NiTe2 (R-3m) by DFT (LDA) => density of states within about 0.2 eV of the Fermi energy 0.592 states/eV per atom, ⟨v_F⟩ 5.063 10⁵ m/s